First-principles data

monoclinic O2Zr (P21/c, No. 14), Ir-for-Zr substitution, charge -2, spin 1/2, about C1 symmetry, nucleus: Ir with 4 O at 1.93 to 2.07 Å and 1 Zr at 2.83 Å, part of the defect and with the most spin | DD-PBE0 on HSE06 geometries (remark: transition-metal guests' couplings missed their lab check; this charge is never the stable one; the orbital term is left out, and may be large; the isotropic part lacks core polarization) | axial ¹⁹³Ir hyperfine coupling b (A∥ = a + 2b): -22.3 MHz
second transition state in the aqueous cleavage of the Ge-O bond of Ge(GeH3)3-OGeH3 (a cluster model of germanium's native oxide) by HF2⁻, 3 further explicit waters, etchant at 1 mol/L, associative path; at this point: Ge-F forms, Ge-O breaks and H transfer | B3LYP-D4/C-PCM | Ge-O distance (bond to the leaving group): 3.285 Å | magnitude of the imaginary frequency: 56 cm-1 | Ge-F distance (forming bond): 3.021 Å | angle between the forming bond and the bond to the leaving group: 46 degrees
Pb at the coincidence interface of Cu(111) with N-terminated TiN(111), substituting on the most open Cu site, one solute atom per 0.66 nm², matched at 4:3 surface cells, rotated by 30°, TiN strained by -2.4% and -2.4% | DFT-r2SCAN (remark: not checked against measurements; an idealized interface, with no sites tried inside the TiN) | segregation energy from a substitutional site in bulk Cu (negative if bound): 0.12 eV
V_Si near the SiO2/Si0.25Ge0.75(001) interface (Si0.25Ge0.75 strain-relaxed), 2.4 Å into Si0.25Ge0.75 from interface 1, local environment 2 Ge + 2 Si | DFT-r2SCAN (remark: one site in one model; includes a wider rearrangement of the stack; the same calculation in HSE06 missed its lab check) | transition level above valence band of Si0.25Ge0.75 (0/-1): 0.06 eV
adsorbate-free Ru(0001), band of the antisymmetric Mo-F stretch of F bonded to Mo and Ru (the higher in wavenumber of 2 such; one mode per cell) at the reacting site after the step MoF6 → MoF5* + F*, in-plane cell area of 1.0 nm² | r2SCAN+rVV10 (remark: such values missed their lab check in r2SCAN+rVV10; the product may have lower forms) | harmonic wavenumber: 458 cm-1
antiparallel bilayer of GaSe-type InTe in AbbA BaaB stacking, sites labeled bottom to top, uppercase for anions and lowercase for cations | rev-vdW-DF2 (remark: not checked against measurements) | valence band maximum relative to the vacuum above: -5.273 eV | conduction band minimum relative to the vacuum above: -4.351 eV
amorphous InGaZnO4 cooled from the melt at 270 K/ps, hydroxyl's H at interstitial H (charge +1) | HSE06 on r2SCAN geometries (remark: such values missed their lab check, which had only other elements; a learned potential made the glass; some sites include a lasting rearrangement of the glass) | size of the quadrupole coupling C_Q of ²H (mean over the 6 sites where its O is bonded to 1 In and 2 Zn): 0.248 MHz
elementary step *N2H4 → 2 *NH2 on Mo(110) in the presence of 12.5 preadsorbed CO species per nm², in-plane cell area 1.12 nm² | r2SCAN+rVV10//rev-vdW-DF2 (remark: the same calculation in rev-vdW-DF2 missed its lab check on clean surfaces' barriers; any barrier to entering the layer is left out) | energy of the transition state relative to the gas-phase reactant: -0.57 eV
gallium vacancy near the interface of SiO2 with the two polar faces of Al0.25Ga0.75N, 1.2 Å inside Al0.25Ga0.75N from its N-polar (000-1) interface with SiO2 (interface 2), bonded to 4 N | TASK (remark: one site in one model; the defect moves or rebonds away from this site; not converged with the cell's size; an unsure charge correction; the same calculation in HSE06 missed its lab check) | effective correlation energy U (charge -2): 0.33 eV
adsorbate-free Cu(100), surface Cu atom (bonded to 8 Cu, and to S of the adsorbate; 0.1 Å above the adsorbate-free surface's top heavy atom) beside intact adsorbed H2S, adsorption density 0.99 nm⁻² | r2SCAN+rVV10 | shortest bond length Cu-Cu: 2.55 Å | longest bond length Cu-Cu: 2.56 Å | bond length Cu-S (to the adsorbate): 2.34 Å
4H-CSi, F-for-C substitution next to a vanadium-for-Si substitution, 4H polytype, charge +3, spin 1/2, on the quasi-cubic site of C and the quasi-cubic site of Si, about C1 symmetry, nucleus: Si with 4 C at 1.86 to 1.90 Å, 3.23 Å from the atom with the most spin | r2SCAN on HSE06 geometries | net spin on the atom (in its Voronoi cell): 0.006 electrons
bare m-HfO2(001) surface, N atom (bonded to 3 Si) of intact adsorbed trisilylamine, adsorption density 0.95 nm⁻² | HSE06 ΔSCF on r2SCAN+rVV10 geometries (remark: not checked against measurements; the surface is metastable, as it has a lower form; at best metastable, as a reacted form is lower; a bond of the surface opens) | core-level N 1s binding-energy shift (relative to N bonded to 3 Si in gaseous SiH3(NSi2H6)): -0.51 eV
alpha-Al2O3, Rh interstitial defect, charge 0, spin 1/2, about C1 symmetry, nucleus: Al with 6 O at 1.85 to 1.97 Å, 3.99 Å from the atom with the most spin | PBEsol on HSE06 geometries (remark: the isotropic part lacks core polarization) | isotropic ²⁷Al hyperfine coupling a: 21.1 MHz | axial ²⁷Al hyperfine coupling b (A∥ = a + 2b): 1.54 MHz
aqueous oxidation of the Ge-Ge bond of Ge(OH)2-Ge on an edge of a ten-atom cage cut from germanium and capped with H, as on a (100) face (a cluster model of germanium) by peracetic acid, 1 M etchant, +3 explicit H2O, multi-step oxidation | ωB97M-V/C-PCM//B3LYP-D4 (remark: this method missed its lab check) | Gibbs energy of the reactant complex relative to the separated reactants (25 °C): 25.3 kJ/mol | Gibbs energy of the first transition state relative to the separated reactants (Ge-O forms and 2 H transfers, 25 °C): 79.9 kJ/mol | Gibbs energy of the first intermediate relative to the separated reactants (adduct, 25 °C): 72.8 kJ/mol | Gibbs energy of the second transition state relative to the separated reactants (H transfer, 25 °C): 72.2 kJ/mol | Gibbs energy of the second intermediate relative to the separated reactants (adduct, 25 °C): 28.3 kJ/mol | Gibbs energy of the product complex relative to the separated reactants (25 °C): -333.6 kJ/mol
rhombohedral FOY, Cr interstitial defect | DFT-HSE06 (remark: a lower state may be missing; less sure for a partly filled d or f shell; a charge may not be stable; the carriers may be the host's own; the host's gap may be too narrow; this method missed its lab check) | transition level above valence band (0/-1): 6.25 eV | transition level below conduction band (0/-1): 0.39 eV | transition level above valence band (-1/-2): 6.29 eV | transition level below conduction band (-1/-2): 0.35 eV
HfO4Zr (Pc, No. 7), C-for-O substitution next to a Ta-for-Hf substitution, polar orthorhombic phase, Hf and Zr in alternate (001) planes, charge 0, spin 1/2, on the O site with 2 Hf and 1 Zr at a mean 2.11 Å, about C1 symmetry, nucleus: Hf with 6 O at 2.05 to 2.25 Å and 1 C at 2.23 Å, 2.23 Å from the atom with the most spin | r2SCAN on HSE06 geometries (remark: hardly checked against measurements for such a metal; this charge is never the stable one; the isotropic part lacks core polarization) | isotropic ¹⁷⁷Hf hyperfine coupling a: -15.9 MHz | axial ¹⁷⁷Hf hyperfine coupling b (A∥ = a + 2b): 0.58 MHz
a-SiO2 terminated by OH at an areal density of 4.1 nm⁻², band of the symmetric C-H stretch of CH3 bonded to O (3 modes per cell) at the reacting site before the step O-H* + O-Hf(OMe)3* → (O)2Hf(OMe)2* + MeOH (earlier: Hf(OMe)4 monomer binds at O-H and loses OMe as MeOH), in-plane cell area of 1.5 nm² | rev-vdW-DF2 (remark: one small patch, and a learned potential made the glass) | mean length of the stretching bonds: 1.104 Å
alpha-quartz GeO2 (P3121), Y on Ge's site next to Y on Ge's site, charge 0, atom: Y with 6 O at 2.10 to 2.85 Å, part of the defect | HSE06 ΔSCF on r2SCAN geometries (remark: such values missed their lab check, which had only other elements) | core-level Y 3d binding-energy shift (relative to Y on Ge's site at charge -1): 1.24 eV
bare θ-TaN(0001), ending in Ta, surface Ta atom (bonded to 3 N and H, and to C of the adsorbate; level with the adsorbate-free surface's top heavy atom; one of 2 alike) beside reacted SiMe3Cl (split into C2H6Si (on Ta), CH3 (on Ta) and Cl (on Ta)), coverage 1.12 per nm² | r2SCAN ΔSCF on r2SCAN+rVV10 geometries (remark: its lab check passed, but had no case like this; the surface is metastable, as it has a lower form; its calibration, in a metal, may not carry over; other products may be lower) | core-level Ta 4f7/2 binding energy (from the Fermi level, calibrated to one measured line): 22.70 eV
clean Si0.5Ge0.5(100)-p(2×2) with buckled dimers, C atom (in CO; bonded to O, and to Si of the surface) of reacted Mo(CO)6 (split into C5MoO5 (on Ge and Si) and CO (on Si)), adsorption density 0.82 nm⁻² | r2SCAN ΔSCF on r2SCAN+rVV10 geometries (remark: not checked against measurements; one random arrangement of the alloy; other products may be lower) | initial-state part of the C 1s shift (relative to C bonded to O and Mo in gaseous hexacarbonylmolybdenum): 1.07 eV
atomic O adsorbed on Ir(211) precovered with 1.6 hfac per nm², 1.82 nm² cell, hfac: hexafluoroacetylacetonate | rev-vdW-DF2 (remark: this method missed its lab check on clean surfaces; the clean surface's cell may differ in width) | change in adsorption energy from the clean surface (positive if weaker): 0.22 eV
Hf(NH)F2* dissociation into HfF2* and NH* on the Hf/N-terminated HfN(100) surface | optB88-vdW//rev-vdW-DF2 (remark: the same calculation in rev-vdW-DF2 missed its lab check) | activation barrier from the adsorbed reactant: 1.95 eV
GaN, native N interstitial next to a native N interstitial, charge 0, C1 symmetry, local vibrational mode: the 2nd highest of 7 found about its light atoms, mainly a stretch of N-N | HSE06 at r2SCAN's lattice | harmonic wavenumber: 1252 cm-1
reaction MoO2Cl2* → MoO2Cl* + Cl* on Si-terminated tetragonal MoSi2(112) precovered with 6.5 CH3 per nm², in-plane cell area 1.24 nm² | optB88-vdW//rev-vdW-DF2 (remark: the same calculation in rev-vdW-DF2 missed its lab check on clean surfaces' barriers; the layer has a lower arrangement that the search missed; the surface itself rearranges; the layer rearranges into a higher form than its reference, and a lower one may exist; may include a further rebuilding of the surface) | energy of the transition state relative to the gas-phase reactant: -2.52 eV | energy of the transition state less that on the clean surface, both relative to the gas: 0.29 eV